Crystal; Space group; Theory; Calculated band gap [eV]; lab value
monoclinic LiY4RhSi4; P21/m, no. 11; r2SCAN; 0.00; -
rhombohedral K2Co(CO3)2; R-3m, no. 166; r2SCAN; 1.67; -
orthorhombic La3GaI4; Immm, no. 71; rev-vdW-DF2; 0.00; -
glaserite-type Rb3YV2O8; -; HSE06; 4.98; -
rhombohedral Zr2BAs; R-3m, no. 166; r2SCAN; 0.00; -
hexagonal Ti9Sn2B2S6; P-6m2, no. 187; PBE; 0.00; -
CsCl-type ZrOs; -; PBE; 0.00; band gap 0 eV (a metal, no gap)
4H-AgI; -; HSE06; 2.57; AgI (phase not stated): band gap 2.82 eV